Simulation summary

crystal  case  theory  remark  result
a-InGaZnO4 (low density, 4.75 g/cc)  interstitial H (charge -1; with two electrons trapped on metals)  DFT (r2SCAN)  not checked against measurements; a learned potential made the glass; with the core hole its sign may differ; some sites may ionize in a larger cell; some sites aren't minima in HSE06; some sites include a lasting rearrangement of the glass; most sites are probably less stable than at charge +1  initial-state O 1s ΔBE scatter (1σ) among 34 sites, each averaged over O within 4 Å of the defect excluding hydroxyl O, relative to the same atoms without the defect 0.14 eV
reaction Ru(acac)3(g) + 2 CH3OH(g) → Ru(s) + Hacac(g) + 9/2 CH3CHO(g) + 3/2 CH2CO(g)  Hacac: acetylacetone (enol), acac: acetylacetonate  rev-vdW-DF2  this method missed its lab check, putting depositions too far uphill  ΔE_elec of reaction 3.15 eV; reaction free energy at 200 °C with each gas at 1 bar -0.84 eV; reaction free energy at 300 °C with each gas at 1 bar -1.55 eV; reaction free energy at 400 °C with each gas at 1 bar -2.27 eV